According to DFT-HSE06, Nb on Hf's site next to Y on Hf's site in monoclinic HfO2 [P21/c] (in its lowest form at each charge) (remark: its two charges lie on unlike sites or axes; not checked against measurements) has a (0/1-) thermodynamic transition level above the valence band edge of 4.02 eV, a linear pressure coefficient of ε(0/-1) − E_VBM of 14 meV/GPa and a pressure derivative of the (0/-1) level depth below the conduction-band minimum of -13 meV/GPa.

At the HSE06 (relaxed in HSE06) + transition-state theory with r²SCAN prefactors level, a-InGaZnO (In:Ga:Zn = 2:1:2) with one O atom replaced by Cl (average over sites) (remark: a learned potential made the glass; not checked against measurements; a lower hop is often missed; one hop doesn't show how mobile it is) shows a log10 k_hop for Cl relocating by its lowest-barrier hop, k in s⁻¹, q = +1, 100 °C of -6.1, a log10 k_hop for Cl relocating by its lowest-barrier hop, k in s⁻¹, q = +1, 250 °C of -0.8 and a log10 k_hop for Cl relocating by its lowest-barrier hop, k in s⁻¹, q = +1, 400 °C of 2.1.

At the DD-RSH-CAM level, an interstitial silver atom in monoclinic B4C [Cm] (remark: a lower state may be missing; less sure for a partly filled d or f shell; the guest may have taken a host atom's site; this method missed its lab check) shows a (1-/3-) thermodynamic transition level above the valence band edge of 3.30 eV and a (1-/3-) thermodynamic transition level below the conduction band edge of 0.72 eV.

At the binary-encounter-Bethe (BEB) theory on G0W0 levels//ωB97X-D3(BJ) level, gaseous InCpCl2 (name: dichloro(cyclopentadienyl)indium) (remark: this method missed its lab check) shows a σ_max (total electron-impact ionization) of 22.6 Å².

At the PBEsol on r²SCAN geometries level, an Ni atom dissolved interstitially in amorphous La2Si2O7 (q = +1, cell-to-cell mean) (remark: not checked against measurements; a learned potential made the glass; may be too low, as a lower state was found; a lower path may be missing) shows a barrier to diffuse 10 Å from its lowest-energy site of 1.70 eV.

At the r²SCAN+rVV10 level, the added Co atom (originally bonded to 4 Cl) carrying 2 Br (the surface has 2 Cl fewer) on CoCl2(10-14) with one added CoCl2 unit (1.49 nm² surface cell) shows a Bader net atomic charge (NAC) of Co of 1.00 e, a sum of the Bader charges of the ligands of -1.00 e, an outward relaxation of the Co atom of 0.24 angstrom, a shortest cobalt–surface bond length of 2.31 angstrom and a number of bonds still linking the Co atom to the surface of 2.

According to rev-vdW-DF2 on r²SCAN+rVV10 geometries, the reaction Zn-O + H2 → Zn-H + H-O of one molecule with one Zn-O bond in a-Zn2SiO4 (attack at the Zn of one ZnO4 unit, on a typical 1.87 Å bond whose leaving O is linked to 1 Si and 2 Zn at 111° and 127° to it) (remark: not checked against measurements; a learned potential made the glass; the search is unsure in glasses with a metal) has an initial-state energy (molecule next to the bond) referenced to the free gas and the bare glass of 0.00 eV.

At the harmonic transition-state theory on r²SCAN+rVV10//rev-vdW-DF2 level, the reaction SiH3N(CH3)2* → N(CH3)2* + SiH3* on Si-terminated tetragonal MoSi2(112) precovered with 16.9 Si per nm² (surface cell area 1.24 nm²) (remark: the same calculation in rev-vdW-DF2 missed its lab check on clean surfaces' barriers; the surface itself rearranges; the layer has a lower arrangement that the search missed; the layer rearranges into a lower form than its reference; may be too fast, as any rise to the separated fragments isn't counted) shows a log10 of the forward rate coefficient in s⁻¹ at 200 °C of 7.3, a log10 of the forward rate coefficient in s⁻¹ at 300 °C of 8.2 and a log10 of the forward rate coefficient in s⁻¹ at 400 °C of 8.7.